formula & space group & case & method & remark & result \\
\hline
Ag2Au4HgInMg4 & P2/m & - & r2SCAN+SOC & doubtful: it includes the strain energy of another functional's geometry & mixing energy relative to Mg4Ag6InHg and Mg4Au6InHg in the P2/m structure -43.16 meV atom⁻¹ \\
MoReSe6Ta & Cm & sheet, 3-layer & BEEF-vdW & - & cleaving energy 0.24 J/m2 \\
Al6Co5Ru & C2/m & point defect Ir(Co) (site 1 of 3), 1 out of 15 & r2SCAN+rVV10 & - & energy of substitution -0.95 eV \\
KOTl(010) surface & C2/m & film thickness 5.4 Å & HSE06 & - & electron affinity χ 2.05 eV \\
CsBH4 & - & (001) film, about 14 Å thick (on the ordered crystal's own axes), with Cl for the outermost H & r2SCAN & - & calculated bandgap 1.73 eV \\
ilmenite-type MgGeO3 & R-3 & (10-11) surface, 8.2 Å film & rigid-ion Morse (force field) & - & specific surface energy 1.93 J/m2 \\
Pb2CdSeTe2 & C2/m & (100) surface, 13.0 Å film & LDA & - & electron affinity χ 3.91 eV \\
Cr8N & P42/mnm & - & HSE12 & - & electronic DOS in a window of about ±0.4 eV centered on the Fermi energy 0.472 states/eV per atom \\
As4Ga2SiZn & I-42m & point defect Cd(Ga), 1 out of 10 & SG4 & doubtful: it includes the strain energy of another functional's geometry & energy of substitution 1.17 eV \\
rubidium copper trichloride (RbCuCl3) & C2/c & neutral point defect Li(i), supercell of 40 atoms & r2SCAN & doubtful: the cell, or its vacuum, may be too small for this result & largest host-atom relaxation distance 2.404 Å \\
Mg2CdY3Cu3 & Amm2 & - & r2SCAN & - & electronic DOS in a window of about ±0.4 eV centered on the Fermi energy 0.746 states/eV per atom; arithmetic mean of the Voigt and Reuss shear moduli 25.88 GPa; isotropic Young's modulus in the Voigt–Reuss–Hill (VRH) scheme 68.89 GPa; mixing energy relative to MgYCu and CdYCu in the P-62m structure -6.064 meV atom⁻¹; Poisson's ratio ν_H in the Hill approximation 0.331; longitudinal wave speed c_L in a polycrystal 4.349 km s⁻¹ \\
CsLaIn2Br6 & R3 & neutral Cs interstitial, 30-atom cell & PBEsol & - & largest host-atom relaxation distance 0.866 Å \\
Co2Si2W & Fmmm & - & PBEsol & - & volume 12.1 Å³ per atom \\
InMg3Pd & - & (001) film, slab thickness of about 9 Å, indexed in the ordered cell, In atoms nearest the surface replaced with Tl & HSE06 & doubtful & electronic DOS in a window of about ±0.2 eV centered on the Fermi energy 0.370 states/eV per atom \\
Co3TaTi2 & Imma & - & PET-OMat-S (machine-learned potential) & - & lowest zone-center optical phonon frequency (negative if imaginary) -68.32 cm-1 \\
Ba3Sr & Cmcm & - & HSE06 & - & calculated bandgap 0.00 eV \\